Simulation summary

crystal & case & theory & remark & lowest harmonic frequency in the band [cm^-1] & ν̃_harm of the band's highest-wavenumber component [cm^-1] \\
\hline
α-cristobalite SiO$_2$(101) with a single-silanol density of 4.9 nm⁻² & band of the Si-O stretch of OH bonded to Si (mixed with the motion of the slab's own bonds; the higher in wavenumber of 2 such; 2 modes per cell) at the reacting site after the step O-H* + SiMe3(NC4H8) → O-SiMe2(NC4H8)* + CH4, 1.6 nm² supercell & r2SCAN+rVV10 & such values missed their lab check in r2SCAN+rVV10; the product may have lower forms & 969 & 975 \\